First-principles data

We ran r²SCAN+rVV10 on C11H17NO4 [Cc, #9] and found that its V_zz at the N nucleus is -8.82 ×10²¹ V/m², its EFG asymmetry parameter η at the N site is 0.24, its unsigned quadrupole coupling constant (QCC) of N is 4.36 MHz and its position of the highest-frequency peak in the nitrogen NQR spectrum is 3.54 MHz.
When Tl2KF8 [C2/m, #12] is calculated with r²SCAN, the magnetization M is 0.1 μB/atom.
When GaZn [P4/mmm, #123] is calculated with r²SCAN, the density of electronic states at ε_F is 0.31 per eV per atom.
We ran r²SCAN on Sn3InPd [C2/m, #12] and found that its V_zz at the In nucleus is 13.0 ×10²¹ V/m², its EFG asymmetry parameter η at the In site is 0.54, its unsigned quadrupole coupling constant (QCC) of In is 243 MHz and its position of the highest-frequency peak in the indium NQR spectrum is 39.5 MHz.
We ran r²SCAN + spin-orbit coupling on PbCl2-type BaBrCl [Pnma] and found that its energy separation of the spin-split valence bands is 0.00 meV, its VB spin-splitting coefficient α is 0.00 eV Å, its spin-splitting energy ΔE (CB) is 0.00 meV and its spin-splitting coefficient α for conduction electrons is 0.00 eV Å.
We ran r²SCAN on MnLa2Ge3 [Fmmm, #69] and found that its La 5d PDOS at E_F (states/eV/La atom) is 0.47, its La 4f PDOS at E_F (states/eV/La atom) is 0.095, its Mn 3d PDOS at E_F (states/eV/Mn atom) is 0.70, its Ge 4s PDOS at E_F (states/eV/Ge atom) is 0.030 and its Ge 4p PDOS at E_F (states/eV/Ge atom) is 0.15.
We ran r²SCAN on Y2Pt2Ga3 [C2/m] and found that its ε_2 at 0.5 eV excluding the intraband (Drude) term is 65, its ε_2 at 0.75 eV excluding the intraband (Drude) term is 38, its ε_2 at 1 eV excluding the intraband (Drude) term is 29, its ε_2 at 1.25 eV excluding the intraband (Drude) term is 32, its ε_2 at 1.5 eV excluding the intraband (Drude) term is 27 and its ε_2 at 2 eV excluding the intraband (Drude) term is 17.
We ran r²SCAN+rVV10 on C6H6BrClKNO3S [P21/c, #14] and found that its elastic modulus c11 is 39.5 GPa, its elastic modulus c12 is 10.2 GPa, its elastic modulus c13 is 10.9 GPa, its elastic modulus c22 is 19.9 GPa, its elastic modulus c23 is 10.3 GPa and its elastic modulus c33 is 28.5 GPa.